Computed values

Task: estimate the PET-OMat-S (machine-learned potential) result for a neutral missing zinc atom (VZn) (site 2 of 6) in Zn₆S₅Se (#156) (36-atom supercell, referenced to the pure elements).
Answer: defect formation enthalpy ΔH_f 2.91 eV

Q: What does SevenNet-0 (machine-learned potential) give for a neutral missing oxygen atom (VO) (next to 1 Ti) in BaTiO₃ (barium titanate) (#38) (30-atom supercell, referenced to the pure elements)?
A: The defect formation enthalpy ΔH_f is 4.89 eV.

Q: What does PET-OMat-S (machine-learned potential) give for a neutral single vacancy (VSi) in lonsdaleite silicon (36-atom supercell, referenced to the pure elements)?
A: The defect formation enthalpy ΔH_f is 3.64 eV.
When Si (Fd-3m) is measured, the vacancy formation energy is 3.6 eV (error 0.2 eV).

Q: What does SevenNet-l3i5 (machine-learned potential) give for the neutral titanium self-interstitial (Tiᵢ) in K₂TiF₆ (potassium hexafluorotitanate) (#147) (27-atom supercell, referenced to the pure elements)?
A: The defect formation enthalpy ΔH_f is 0.15 eV.